Within LDA, a Va_Zr (q = 0) center (site 1 of 2) in orthorhombic Zr3N2 (space group Immm, #71) (35 atoms/cell) is found to have a DOS within ~0.4 eV of E_F of 0.474 states/eV per atom.
Within PBEsol, an Y_Ba center (14-fold site) in hexagonal Ba4SrInAl5 (space group P-6m2, #187) (sublattice concentration 1/12) (remark: doubtful) is found to have a substitution energy of -0.26 eV.
tetragonal HfTiCu3 (space group P4/nmm, #129) was studied in MACE-MPA-0 (machine-learned potential) (remark: without LO-TO splitting), where its top zone-centre optical mode equals 269 cm^-1.
The (001) face of orthorhombic MgY6Ru5 (space group Immm, #71) (21.6 Å thick film) was studied in rev-vdW-DF2 (remark: doubtful: it includes the strain energy of another functional's geometry), where its γ_surf equals 1.73 J m-2.
Within r²SCAN+D3(BJ), a 2D sheet of monoclinic Sc2BiSbTe6 (space group Pm, #6) (1L) is found to have an E_f of -0.73 eV atom⁻¹.
A Mo_Ti center in tetragonal TiNi2ZnAl4 (space group I4/mmm, #139) (sublattice concentration 1/4) was studied in vdW-DF3-opt2 (remark: doubtful: it includes the strain energy of another functional's geometry), where its substitution energy equals 0.39 eV.
Within HSE12s, Bi substituting for Te (site 6 of 7) in Nb2W2SeTe7 (space group P3m1) (1 in 21) is found to have a DOS within ~0.4 eV of E_F of 0.387 states/eV per atom.
Within HSE06, a Bi_Cu center in chalcopyrite CuAlS2 (sublattice concentration 1/8) (remark: doubtful: it includes the strain energy of another functional's geometry) is found to have a substitution energy of 3.57 eV.
tetragonal Nb2Pt (space group P4/nmm, #129) was studied in MACE-MPA-0 (machine-learned potential), where its volume equals 17.2 Å^3/atom.
Br substituting for Te in Pt2Se3Te (space group P2/m) (1 in 4) was studied in rVV10, where its substitution energy equals 0.12 eV.
A neutral Sn vacancy (6-fold site) in MgZnSnO4 (space group Cm) (28-atom cell) was studied in optB88-vdW (remark: doubtful: the moment doesn't fit the electron count, so bands are partly filled on this k-mesh), where its net μ_spin per cell equals 2.814 μB and its largest atomic spin magnetic moment equals 0.561 μB.
Within r²SCAN+rVV10+SOC, the (010) face of orthorhombic AgSbSe (space group Pnma, #62) (4.3 Å thick film) (remark: doubtful: it includes the strain energy of another functional's geometry) is found to have a γ_surf of 0.41 J m-2.